We ran HISS on the (11-20) surface of FrYO2 (space group P63/mmc) (8.9 Å film) and found that its calculated lowest direct bandgap is 2.937 eV.
When H$_6$InGaN$_2$F$_6$ (space group Cm) is calculated with r²SCAN+D3(BJ) (remark: doubtful), the hole effective mass (harmonic mean over directions) is 4.301 m_0.
When substitutional Hg on the Al site in intermetallic MoRuAl (space group I4mm) (on 1 of 9 sublattice sites) is calculated with HSE12s (remark: doubtful: this method may have relaxed the cell to another structure than the given one), the density of electronic states g(E) within roughly 0.4 eV on either side of the Fermi level is 0.391 states/eV per atom.
We ran r²SCAN+SOC on substitutional Sn on the Ga site in intermetallic La$_2$InGa (space group P4/mmm) (on 1 of 8 sublattice sites) and found that its density of electronic states g(E) within roughly 0.4 eV on either side of the Fermi level is 0.594 states/eV per atom.
When substitutional Zr on the Ti site (site 3 of 4) in Ti$_5$Nb$_3$CN$_7$ (space group Cm) (on 1 of 10 sublattice sites) is calculated with PET-MAD-S 1.6 (machine-learned potential), the substitutional energy is 0.21 eV.
When a neutral Cd-on-Zn antisite defect (site 1 of 4) in Cd$_3$Zn$_5$Te$_8$ (cadmium zinc telluride) (space group Pmm2) (32-atom supercell, referenced to the pure elements) is calculated with r2SCAN, the formation energy is 0.03 eV.
When K$_2$IBr$_3$ (space group C2/m) is calculated with HSE06, the electron effective mass is 0.80 m_0.
We ran r2SCAN on the (10-10) surface of HfZr2 (space group P6/mmm) (17.1 Å film) and found that its avg. NN distance r$_{NN}$ is 2.946 Å, its film thickness t from the outermost nuclear positions is 15.81 Å and its minimum atomic pair distance r$_{min}$ is 2.843 Å.
We ran r2SCAN on a neutral P-site vacancy in La$_2$Ni$_2$SbP (space group P$\bar{6}$m2) (simulation box of 24 atoms) and found that its average outward breathing displacement of the defect's nearest neighbours is 0.352 Å and its largest host-atom relaxation distance is 0.353 Å.
We ran HSE06 on the MgPb$_2$S$_2$Se (11$\bar{2}$0) surface (space group P3m1) (film thickness 6.1 Å) and found that its calculated electronic band gap is 1.36 eV.
When intermetallic Au$_2$Ag$_8$Zn (space group C2/m) is calculated with PBEsol, the ΔH$_f$ is -0.04 eV per atom.
When intermetallic Ce$_2$NiGa$_{10}$ (space group I4/mmm) is calculated with PBEsol (remark: doubtful), the spin polarization P close to the Fermi level is 47.43 %.
We ran rVV10 on Ta substituting for Hf in HfTe5 (space group Cmcm) (1 in 6) (remark: doubtful) and found that its substitutional energy is 1.71 eV.
When the (11$\bar{2}$0) face of Ba$_2$AuP (barium gold phosphide) (space group R$\bar{3}$m) (film thickness 13.9 Å) is calculated with HSEsol+SOC, the calculated electronic band gap is 0.90 eV.
When the (1 0 0) face of Cd$_3$Hg$_2$Te$_5$ (cadmium mercury telluride) (space group Imm2) (film thickness 9.2 Å) is calculated with PET-OMat-S (machine-learned potential), the surface formation energy is 0.15 J m-2.
When a neutral P interstitial in SrP4 (space group P21/c) (30-atom cell, P-rich) is calculated with vdW-DF2 (remark: doubtful: it includes the strain energy of another functional's geometry), the formation energy is 1.46 eV.
We ran rVV10 on a sheet of RuI3 (space group P-31m) (2 layers) (remark: doubtful) and found that its cleaving energy is 0.34 J m-2.
When Hf2GaN (space group P63/mmc) is calculated with HSE06, the density of electronic states g(E) within roughly 0.2 eV on either side of the Fermi level is 0.255 states/eV per atom.
When Ga$_2$Al$_3$PAs$_4$ (space group Imm2) is calculated with HSE03, the calculated electronic band gap is 1.89 eV.
We ran PBEsol+DMFT on Rb$_2$NbCl$_6$ (rubidium niobium chloride) (space group Fm$\bar{3}$m) and found that its largest long-lived d-shell local moment in the paramagnetic state is 0.914 Bohr magnetons and its largest unscreened (instantaneous) d-shell local moment is 1.591 Bohr magnetons.
We ran vdW-DF-C09 on MgZn2-type ZrRe$_2$ and found that its density of electronic states g(E) within roughly 0.4 eV on either side of the Fermi level is 0.950 states/eV per atom.
When Ca$_6$CuPdGa$_6$Sn$_4$ (space group P$\bar{6}$2m) is calculated with PET-MAD-S 1.6 (machine-learned potential), the elastic stiffness coefficient c$_{44}$ is 40.83 GPa, the maximum zone-centre vibrational frequency of the computational cell is 230.6 cm^-1, the alloy formation enthalpy from the P$\bar{6}$2m parent compounds Ca$_3$PdGa$_3$Sn$_2$ and Ca$_3$CuGa$_3$Sn$_2$ is -0.084 meV/atom, the Poisson's ratio (Voigt–Reuss–Hill average) is 0.270, the longitudinal sound velocity v$_l$ (polycrystalline) is 4.161 km/s and the shear sound speed (polycrystalline) is 2.337 km/s.
When the Ti$_6$CN$_3$ (1 0 0) surface (space group P2$_1$/m) (film thickness 8.0 Å) is calculated with r2SCAN, the electron work function is 3.26 eV.
We ran HSE06 on the BaCuSeF (1 0 0) surface (space group P4/nmm) (film thickness 6.2 Å) and found that its surface formation energy is 0.50 J m-2.
We ran PBEsol+DMFT on L12 VPd$_3$ and found that its largest long-lived d-shell local moment in the paramagnetic state is 1.693 Bohr magnetons, its largest unscreened (instantaneous) d-shell local moment is 2.425 Bohr magnetons and its ratio of the quasiparticle effective mass to the band mass is 2.528.
We ran PBEsol on Ca$_3$Ga$_2$Ge$_4$ (calcium gallium germanide) (space group C2/m) (remark: without LO-TO splitting) and found that its maximum zone-center phonon frequency (no LO-TO splitting) is 233 cm^-1.
We ran vdW-DF3-opt2 on the (100) surface of RbCaSb (space group P4/nmm) (10.7 Å film) and found that its electron affinity is 2.63 eV.
We ran HSE06 on substitutional K on the Cs site in CsHIF$_7$ (space group P$\bar{1}$) (on 1 of 4 sublattice sites) and found that its calculated widest gap in the density of states around E$_F$ is 6.660 eV and its calculated energy of the lowest unoccupied state relative to the highest occupied state is 6.660 eV.
When Sc substituting for Hf in HfTiTe4 (space group Imma) (1 in 4) is calculated with vdW-DF3-opt2, the density of electronic states g(E) within roughly 0.4 eV on either side of the Fermi level is 0.395 states/eV per atom.
When the (10-10) surface of Y3PBi2 (space group P-3m1) (14.6 Å film) is calculated with N12 (remark: doubtful: it includes the strain energy of another functional's geometry), the surface formation energy is 1.15 J m-2.
We ran PBEsol on substitutional Au on the Mg site in Mg$_2$Ti$_3$AlS$_8$ (magnesium titanium aluminum sulfide) (space group R$\bar{3}$m) (on 1 of 4 sublattice sites) and found that its substitutional energy is 2.14 eV.
When the (11-20) surface of HfTi2SiC4 (space group P3m1) (5.0 Å film) is calculated with HISS, the ionization energy is 4.36 eV.